BaGdAuTe3 (Cmcm)
functional: GGA-PBE
computed bandgap energy: 0.53 eV

Sc6Rh8Pt8Si7 (Fm-3m)
functional: r²SCAN
mean atomic volume: 15.2 Å3/atom

nickel manganite (Imma, orthorhombic)
functional: PBE+U
computed bandgap energy: 0.35 eV

scandium germanide Sc3Ge (Pm-3m, cubic)
functional: GGA-PBE
formation energy from the elements: -0.40 eV per atom

scandium(III) telluride (R-3m, rhombohedral)
functional: r2SCAN+rVV10
formation energy from the elements: -1.38 eV per atom

KMn(CO3)F (P-6c2, hexagonal)
functional: r2SCAN+U
net moment per magnetic atom from an unconstrained noncollinear calculation: 0.00 Bohr magnetons

scandium platinum boride ScPt2B (P6_222, hexagonal)
functional: GGA-PBE
crystal density: 12.10 g/cm^3
signed distance to the hull of all other phases (positive above): -20 meV per atom
atomization energy per atom: 6.29 eV per atom
DOS at the Fermi level: 0.18 per eV per atom

iron cobalt silicide Fe5Co8Si3 (Pm-3m, cubic)
functional: r²SCAN
formation energy from the elements: -0.35 eV per atom

Na4HgBi2 intermetallic (R-3m, rhombohedral)
functional: GGA-PBE
formation energy from the elements: -0.30 eV per atom

Ta5NbMn6C2 (I41md), double counting: fixed, kelvin: 600
functional: PBEsol+DMFT at 600 K with a fixed double counting, paramagnetic
DMFT gap in the paramagnetic phase: 0.0 eV
DMFT mass enhancement 1/Z: 2.5
DMFT-calculated electronic heat capacity coefficient per f.u.: 141.2 mJ/(mol K²)
long-time local moment from DMFT: 1.6 Bohr magnetons
DMFT local moment μ_loc (instantaneous): 2.59 Bohr magnetons

Li2MnAs (F-43m)
functional: GGA-PBE
computed bandgap energy: 0.00 eV

yttrium copper zinc phosphide YCuZnP2 (P3m1, trigonal)
functional: GGA-PBE
crystal density: 5.18 g/cm^3
signed distance to the hull of all other phases (positive above): -29 meV per atom
atomization energy per atom: 3.96 eV per atom
DOS at the Fermi level: 0.01 per eV per atom

K2ZrO3 (C2/m)
functional: r²SCAN
total magnetic moment per atom: 0.00 μB per atom

ThCl3 (P63/mmc)
functional: r2SCAN+rVV10
mean atomic volume: 32.5 Å3/atom

MnNiPd (Imm2)
functional: GGA-PBE
maximum on-site magnetic moment: 3.41 Bohr magnetons
spontaneous magnetization: 0.00 T
absolute value of the spin polarization at EF: 0.0 %
energy of the lowest non-ferromagnetic order relative to the ferromagnetic state: -203 meV per magnetic atom

Mn4PdAg intermetallic (P4/mmm, tetragonal)
functional: r²SCAN
formation energy from the elements: -0.18 eV per atom

pyroxene NaMnGe2O6
functional: r2SCAN+rVV10
crystal density: 4.65 g/cm^3
signed distance to the hull of all other phases (positive above): 2 meV per atom
atomization energy per atom: 4.97 eV per atom

cesium thallium copper selenide CsTlCu2Se2 (P4mm, tetragonal)
functional: r²SCAN
crystal density: 6.72 g/cm^3
signed distance to the hull of all other phases (positive above): 61 meV per atom
atomization energy per atom: 3.14 eV per atom

LiReO4 (F-43m)
functional: r2SCAN+U
total magnetic moment per atom: 0.00 μB per atom

LuYCl6 (P312)
functional: r2SCAN0
computed bandgap energy: 7.48 eV

lanthanum cobalt germanide LaCoGe (P4/nmm, tetragonal)
functional: r²SCAN
crystal density: 7.08 g/cm^3
signed distance to the hull of all other phases (positive above): 37 meV per atom
atomization energy per atom: 4.78 eV per atom
DOS at the Fermi level: 0.43 per eV per atom

copper indium gallium sulfide Cu2InGaS4 (I-4, tetragonal)
functional: r²SCAN
formation energy from the elements: -0.67 eV per atom

CaBi2Se2S2 (R-3m, rhombohedral)
functional: HSE06+D3
total magnetic moment per atom: 0.00 μB per atom

rubidium mercury telluride Rb2HgTe2 (Ibam, orthorhombic)
functional: HSE06
computed smallest direct gap: 2.19 eV